Calculated properties

At the OFR2 level, AgIr<sub>2</sub>Cu [P4/mmm] (lattice fixed to that of RuIr<sub>2</sub>Cu) shows a calculated band gap of 0.00 eV.
According to DD-RSH-CAM, CsSbO<sub>2</sub> [C2/c] has a calculated band gap of 4.49 eV.
According to GGA-PBEsol, WO3 [Pbcm] has a calculated band gap of 1.19 eV. When WO3 (P21/c) is measured, the band gap is 2.6 eV.
At the DD-RSH-CAM level, Ruddlesden-Popper Ba2ZrO4 [I4/mmm] (+1% uniaxial strain along [100]) shows a calculated band gap of 5.78 eV.
At the HSE12 level, CsAgH<sub>4</sub>N<sub>2</sub> [Pm] shows a calculated band gap of 2.76 eV.
At the HISS level, LaScS<sub>2</sub> [P4/mmm] (lattice fixed to that of LaYS<sub>2</sub>) shows a calculated band gap of 0.00 eV.
According to PBE0@PBE, InAl<sub>3</sub>As<sub>4</sub> [Pm] (lattice fixed to that of InAl<sub>3</sub>P<sub>4</sub>) has a calculated band gap of 2.61 eV.
At the HSE06 level, BaMgAg<sub>2</sub>Ga [Imm2] (remark: doubtful: it relaxed to a cell whose proportions differ from the given one's by over 8%) shows a calculated band gap of 0.00 eV.
At the HSE03 level, Ti<sub>4</sub>RuPd [P4/mmm] shows a calculated band gap of 0.00 eV.
At the HISS level, RbICl [Cm] shows a calculated band gap of 3.54 eV.
According to vdW-DF-cx, Sc<sub>3</sub>In<sub>2</sub>Al<sub>2</sub>N<sub>7</sub> [R-3m] ((0001) plane strained biaxially by -2%) has a calculated band gap of 0.44 eV.
According to HSE06+D3(BJ), Sn<sub>3</sub>SeS<sub>5</sub> [P3m1] has a calculated band gap of 1.61 eV.